Q: What does r2SCAN+rVV10 give for the (011) surface of Yb3GeO (Pnma)?
A: The surface energy is 1.31 J/m2.

Task: estimate the r²SCAN result for a (1 1 1) slab of L21 LuAu₂In.
Answer: surface energy 1.07 J/m2

Task: estimate the r²SCAN result for a (011̄2) slab of Y₂Rh₃Ge (R3̄m).
Answer: surface energy 1.56 J/m2

Task: estimate the r2SCAN+rVV10 result for a (1 1 1) slab of tungsten aluminum boride (Cmcm).
Answer: surface energy 2.46 J/m2

Task: estimate the r²SCAN result for a (1 1 1) slab of NaLaPd₂ (Fm3̄m).
Answer: surface energy 0.71 J/m2

Q: What does r²SCAN give for a (1 1 2) slab of Li₂BaPt₂ (I4/mmm)?
A: The surface energy is 0.74 J/m2.

Task: estimate the r²SCAN result for a (2 1 0) slab of YRhAs (Pnma).
Answer: surface energy 1.11 J/m2

Q: What does r2SCAN+D4 give for a (101̄1) slab of germanium diiodide (R3̄)?
A: The surface energy is 0.12 J/m2.

Task: estimate the r²SCAN result for a (1 1 0) slab of MoAl₁₂ (Im3̄).
Answer: surface energy 1.18 J/m2

Q: What does PBE give for a (0 1 1) slab of TiPS (Immm)?
A: The surface energy is 0.79 J/m2.

Q: What does r²SCAN give for a (1 0 0) slab of bowieite (rhodium(III) sulfide)?
A: The surface energy is 0.83 J/m2.

Q: What does PBE give for a (0001) slab of CeHfRe₄ (P3̄m1)?
A: The surface energy is 1.95 J/m2.

Q: What does r2SCAN+rVV10 give for a (1 0 3) slab of ThCu₂Sn₂ (I4/mmm)?
A: The surface energy is 0.76 J/m2.

Task: estimate the PBE result for a (1 1 0) slab of Pa₃Te (Pm3̄m).
Answer: surface energy 1.47 J/m2

Task: estimate the r²SCAN result for a (011̄5) slab of LiMgF₃ (R3c).
Answer: surface energy 0.91 J/m2

Task: estimate the r2SCAN+rVV10 result for the (10-11) surface of YPt2Pb (P63/mmc).
Answer: surface energy 1.36 J/m2

Task: estimate the r2SCAN+rVV10 result for a (1 1 0) slab of K₃Ir₄Sn₄ (I4̄3m).
Answer: surface energy 0.94 J/m2

Task: estimate the r²SCAN result for a (101̄1) slab of La₃CuTiS₇ (P6₃).
Answer: surface energy 0.68 J/m2

Q: What does r2SCAN+rVV10 give for the (110) surface of vacancy-ordered double perovskite K2TiCl6 (Fm-3m)?
A: The surface energy is 0.20 J/m2.

Q: What does PBE give for a (1 0 0) slab of rock-salt protactinium nitride?
A: The surface energy is 1.74 J/m2.

Q: What does PBE give for a (0 0 1) slab of KLiIr₄Si₄ (P4/mmm)?
A: The surface energy is 0.33 J/m2.

Task: estimate the r2SCAN+rVV10 result for a (2 1 0) slab of CsCl-type thorium monotelluride.
Answer: surface energy 1.20 J/m2

Q: What does r²SCAN give for the (111) surface of CaYPtGe (Amm2)?
A: The surface energy is 0.93 J/m2.

Task: estimate the r2SCAN+rVV10 result for a (101̄2) slab of TlZrTe₂ (P3m1).
Answer: surface energy 0.30 J/m2